GLLB-SC predicts that monoclinic Al₂Sr₃As₄ [C2/c] has a theoretical excess of the least direct gap over the band gap in GLLB-SC of 0.00 eV.
r2SCAN gives tetragonal Mn₂Rb₃Br₇ [I4/mmm] a formation energy of -1.63 eV/atom.
r2SCAN gives tetragonal Ni₄La₂LiGe₃ [P-4m2] a phonon-limited resistivity at 300 K of 65.4 μΩ cm.
r2SCAN predicts that CaNd6Se8 [Fm-3m] has a plasma energy in r2SCAN of 4.39 eV, a resistivity at 300 K of a square wire 8 nm wide in r2SCAN of 46.0 μΩ cm, a phonon-limited resistivity at 77 K by Ziman's formula of 6.17 μΩ cm, a Drude lifetime of the electrons at 300 K in r2SCAN of 8.0 fs, a rise of the phonon-limited resistivity with temperature at 300 K in r2SCAN of 0.348 % per K and a ratio of the highest to the lowest resistivity by direction in r2SCAN of 1.00.
Boltzmann equation in r2SCAN+U gives Mg2Mo3O8 [P63mc] a share of the lattice thermal conductivity that is tunnelling between modes at 300 K by the Boltzmann equation in r2SCAN+U of 1.97 %, a ratio of the best direction's lattice thermal conductivity to the worst's at 300 K by the Boltzmann equation in r2SCAN+U of 1.90, a lattice thermal conductivity in its worst direction at 300 K by the Boltzmann equation in r2SCAN+U of 12.02 W/(m K), a mean width of the phonons, as a share of their frequency, at 300 K by the Boltzmann equation in r2SCAN+U of 0.80 % and a mean lattice thermal conductivity in r2SCAN+U at 300 K of 19.2 W/(m K).
the Bethe-Salpeter equation (on r2SCAN's bands) predicts that Rb4MgCl6 [R-3c] has a binding energy of the lowest singlet exciton by the Bethe-Salpeter equation of 0.990 eV, a height of the lowest singlet exciton above the lowest triplet of 115.5 meV, a best-polarised oscillator strength of the first bright exciton of 5.4 per nm³, a total oscillator strength of the first bright exciton of 3.59 per nm³, a separation of the lowest singlet from the first that isn't dark of 41 meV and a height of the first bright exciton above the lowest singlet of 41 meV.
r2SCAN, with independent particles predicts that orthorhombic Zn₃AgLa₂ [Fmmm] has a film's extinction coefficient k at 365 nm of 1.89 and a film's refractive index n at 365 nm of 1.50.
r2SCAN predicts that Hf5GaSn3 [P63/mcm] has a density of 11.78 g/cm³, an energy above competing phases of -57 meV/atom, a cohesive energy of 5.47 eV/atom and a states at Fermi level of 0.53 per eV per atom.